{"compound": "cubic Laves phase Al2Sc", "method": "LDA", "mean density of states in a window of roughly ±0.2 eV centred on EF [states/eV per atom]": 0.593, "Voigt–Reuss–Hill shear modulus [GPa]": 79.82, "VRH-averaged elastic modulus E [GPa]": 188.5, "second-order elastic constant C11 [GPa]": 213.8, "second-order elastic constant C12 [GPa]": 40.63, "second-order elastic constant C44 [GPa]": 75.60}
{"compound": "cubic ZnRu3N", "space_group": "Pm-3m, #221", "method": "PET-OMat-S (machine-learned potential)", "Voigt–Reuss–Hill shear modulus [GPa]": 117.6, "VRH-averaged elastic modulus E [GPa]": 303.0, "second-order elastic constant C11 [GPa]": 429.4, "second-order elastic constant C12 [GPa]": 143.1, "second-order elastic constant C44 [GPa]": 103.1, "ν_VRH": 0.288}
{"compound": "orthorhombic TiZrO4", "space_group": "Pmn2_1, #31", "system": "ε_biax = +0.8% in the (010) plane", "method": "PET-OMat-S+D3(BJ) (machine-learned potential)", "cell volume per atom [Å³/atom]": 19}
{"compound": "orthorhombic Pb2SbVO6", "space_group": "Amm2, #38", "method": "MACE-MPA-0 (machine-learned potential)", "cell volume per atom [Å³/atom]": 14}
{"compound": "rhombohedral Cr2Se3", "system": "ε_biax = +2.4% in the (0001) plane", "method": "optB86b-vdW", "remark": "doubtful", "mean density of states in a window of roughly ±0.2 eV centred on EF [states/eV per atom]": 0.175, "electron spin polarization in an energy window around EF [%]": 95.49}
{"compound": "CaIn2SbP", "space_group": "P63mc", "method": "MACE-MPA-0 (machine-learned potential)", "Voigt–Reuss–Hill shear modulus [GPa]": 19.51, "VRH-averaged elastic modulus E [GPa]": 50.58, "second-order elastic constant C11 [GPa]": 64.37, "second-order elastic constant C12 [GPa]": 23.22, "second-order elastic constant C13 [GPa]": 33.07, "second-order elastic constant C33 [GPa]": 65.67}
{"compound": "orthorhombic PtPdZrHfSi2", "space_group": "Pmc2_1, #26", "method": "PBE0", "calculated band-gap energy [eV]": 0.0}
{"compound": "hexagonal Sr2KAsCl2", "space_group": "P-6m2, #187", "method": "GW (G0W0 from LDA)", "calculated min. direct gap [eV]": 0.886}
{"compound": "hexagonal Ge3Si3N8", "space_group": "P-6, #174", "system": "(0001) plane strained biaxially by +2.4%, remaining dimensions unchanged", "method": "GGA-PBEsol", "average nearest-neighbor distance ⟨dNN⟩ [Å]": 1.791, "shortest bond length from Si to its first coordination sphere [Å]": 1.765, "d_max from Si to its first coordination shell [Å]": 1.774}
{"compound": "tetragonal Li5Cl4Br", "space_group": "I4/mmm, #139", "method": "PBE+D3(BJ)", "harmonic mean of the directional hole effective masses [m_0]": 0.982}
{"compound": "tetragonal SnSi9", "space_group": "I-4, #82", "method": "PET-OMat-S (machine-learned potential)", "cell volume per atom [Å³/atom]": 22}
{"compound": "tetragonal AlGa4As5", "space_group": "I-4, #82", "method": "PW91", "remark": "doubtful: it includes the strain energy of another functional's geometry", "formation energy per atom [eV per atom]": -0.4}
{"compound": "trigonal SnO2", "space_group": "P3_221, #154", "method": "LDA", "calculated band-gap energy [eV]": 1.4, "experiment": "SnO2 (tetragonal, P42/mnm): band gap 3.6 eV"}
{"compound": "hexagonal Ti2Nb3Si3", "space_group": "P6_3/mcm, #193", "method": "PET-OMAD-S (machine-learned potential)", "cell volume per atom [Å³/atom]": 15}
{"compound": "tetragonal NiCoSi4", "space_group": "P4/mmm, #123", "system": "ε_biax = -3% in the (001) plane", "method": "SevenNet-0 (machine-learned potential)", "remark": "without LO-TO splitting", "highest-frequency Γ mode without LO–TO splitting [cm-1]": 352}
{"compound": "monoclinic SiGe", "space_group": "P2/c, #13", "method": "GGA-PBE", "cell volume per atom [Å³/atom]": 17}